Computed values

ruthenium in P6₃/mmc, No. 194, freestanding (0001) thin film (t = 0.64 nm), thickness: 3 atomic layers, adsorbate: N (ordered, top side only), coverage: 7.9 atoms/nm² by DFT-r2SCAN -> height of N above the film's highest atom 1.07 Å, shortest distance from adsorbed N to Ru 1.89 Å
niobium arsenide in I4₁md, No. 109, freestanding (001) thin film (t = 0.59 nm), asymmetric slab of 4 atomic layers, ordered N adlayer (8.3 atoms/nm²) on the Nb-terminated top surface by DFT-r2SCAN -> height of N above the film's highest atom 0.96 Å, shortest distance from adsorbed N to Nb 1.98 Å